First-principles data

Crystal	Space group	System	Theory	Remark	Surface energy σ [J/m2]
RhAg2Zn5(100)	I4/mmm, no. 139	7.8 Å film	DFT-LDA	doubtful: it includes the strain energy of another functional's geometry	1.78
VS(110)	Pnma, no. 62	4.1 Å film	PET-OMat-S (machine-learned potential)	-	1.05
La3ScO6(010)	Amm2, no. 38	14.0 Å film	r2SCAN meta-GGA	doubtful: the cell's symmetry or starting geometry may have kept it from a lower structure	1.56
YGa4(100)	Imma, no. 74	6.6 Å film	DFT (PBEsol)	-	0.97
MgYPt4Al2(11-20)	R-3m, no. 166	8.6 Å film	HSE06 hybrid DFT	doubtful: it includes the strain energy of another functional's geometry	1.47
Au3Ag4(001)	C2/m, no. 12	12.5 Å film	DFT (PBEsol)	-	0.99
Cd5SSeTe3(010)	Cm, no. 8	8.9 Å film	TM	doubtful: it includes the strain energy of another functional's geometry	0.30
Nb2Mo3(0001)	R-3m, no. 166	9.2 Å film	DFT (PBEsol)	-	3.53
LaScP(100)	I4/mmm, no. 139	8.3 Å film	PET-OMat-S (machine-learned potential)	-	0.81
Pd3Au3Ag(0001)	P63/m, no. 176	11.7 Å film	BEEF-vdW	doubtful: it includes the strain energy of another functional's geometry	0.94
HfGe2	P6222	(0001) surface, 7.0 Å film	DFT (PBEsol)	-	1.76
Ba2NiN2(001)	I4/mmm, no. 139	12.6 Å film	HSE06 hybrid DFT	-	0.51
FeNi6	R-3	(10-11) surface, 12.3 Å film	MACE-MPA-0 (machine-learned potential)	-	2.68
AuCuIn4(101)	P4/mmm, no. 123	7.4 Å film	HSE06 hybrid DFT	doubtful: it includes the strain energy of another functional's geometry	0.67
Ca3Mg2Al7(100)	C2/m, no. 12	13.8 Å film	HSE03	doubtful: it includes the strain energy of another functional's geometry	0.84
CuZn8	I4/mmm	(100) surface, 8.0 Å film	r2SCAN meta-GGA	-	0.96
MgZn2Se3(100)	I-4m2, no. 119	10.1 Å film	r2SCAN+D3(BJ)	-	0.60
Pd2AsSe	P21/c	(001) surface, 14.2 Å film	TM	doubtful: it includes the strain energy of another functional's geometry	1.03
HfGa2(100)	Cmmm, no. 65	7.9 Å film	TM	doubtful: it includes the strain energy of another functional's geometry	1.97
CdSnSb2	I-42d	(110) surface, 18.4 Å film	DFT-LDA	doubtful: it includes the strain energy of another functional's geometry	0.60
CdSnO3(010)	P21/m, no. 11	9.8 Å film	DFT-LDA	doubtful: it includes the strain energy of another functional's geometry	1.39
AgHg2AlS4(100)	I-42m, no. 121	14.4 Å film	HISS	doubtful: it includes the strain energy of another functional's geometry	0.40
Y2SnC	R-3m	(11-20) surface, 7.2 Å film	r2SCAN meta-GGA	-	1.25
IrGa2(10-10)	P-62m, no. 189	18.4 Å film	r2SCAN+SOC	doubtful: it includes the strain energy of another functional's geometry	1.41
TiNi5Cu2(100)	I4/mmm, no. 139	7.2 Å film	DFT (PBEsol)	-	2.45
Sc2SnN(11-20)	R-3m, no. 166	8.2 Å film	r2SCAN meta-GGA	-	1.49
Zr5TaZn4(110)	P4/mmm, no. 123	4.7 Å film	DFT (PBEsol)	-	1.86
Ti6Ga2As(10-10)	P-62m, no. 189	12.1 Å film	DFT (PBEsol)	-	2.32
SrCa2In2Ge(010)	Cmcm, no. 63	11.7 Å film	r2SCAN meta-GGA	-	0.44
CaScNi2Al4(010)	Amm2, no. 38	6.0 Å film	HSE06 hybrid DFT	doubtful: it includes the strain energy of another functional's geometry	1.58
InGa3P2As2(010)	Cm, no. 8	10.0 Å film	PET-OMAD-S (machine-learned potential)	-	0.70
Mo8Ru(110)	I4/mmm, no. 139	13.2 Å film	PET-OMAD-S (machine-learned potential)	-	3.05